At the ωB97M-V/SMD//B3LYP-D4 with no outer waters level, [Hf(SO3)(OH)2(H2O)3](aq) (pentagonal bipyramidal, singlet, ligand bound by 2 O; ligand, in any protonation state: sulfite) shows a lowest Wiberg bond order from Hf to the ligand's O of 0.49, a highest Wiberg bond order from Hf to the ligand's O of 0.50, a WBI_min(Hf–OH) of 0.76, a highest WBI among the Hf–OH bonds of 0.87, a smallest Hf–O(water) Wiberg bond index (WBI) of 0.30 and a maximum Hf–OH₂ Wiberg bond index of 0.36.